lithium zinc silicide Li₂ZnSi [P6₃/mmc], (0001) surface plane, 16.3-Å-thick slab | rVV10 | surface energy per unit area 0.5 J m⁻²
PdNiF6 [R-3], (10-10) surface, 7.1 Å film | HSE06 hybrid DFT | ionization potential (IP) 8.5 eV
Mn2FePd3Ni6 [Amm2], neutral Mn-on-Pd antisite (next to 2 Fe, 2 Mn, 6 Ni and 2 Pd), 24-atom cell | r2SCAN+rVV10 | near-Fermi-level density of states (DOS, window half-width ≈ 0.4 eV) 0.509 states/eV per atom | electron spin polarization in an energy window around EF -40.39 % | total spin magnetic moment of the cell 35.36 μ_B | maximum local spin moment 3.864 μ_B
intermetallic Yb₂Pd₅Pt [I4/mmm] | DFT-LDA | V/N 15 Å³/atom
intermetallic Nb₄Mo [I4/m], (110) surface plane, 20.6-Å-thick slab | SevenNet-l3i5 (machine-learned potential) | surface energy per unit area 2.3 J m⁻²
intermetallic TiRh₆Al₅ [Cmmm], (010) surface plane, 19.0-Å-thick slab | GGA-PBEsol | near-Fermi-level density of states (DOS, window half-width ≈ 0.2 eV) 0.426 states/eV per atom
intermetallic IrSn [P3̄m1], Hf(Sn) center, 1/18 substitution | r2SCAN+SOC | near-Fermi-level density of states (DOS, window half-width ≈ 0.4 eV) 0.449 states/eV per atom
Ru2O5 [C2/c], Cl substituting for O (site 3 of 3), 1 in 20 | BLYP (remark: doubtful: it includes the strain energy of another functional's geometry) | substitution energy 2.4 eV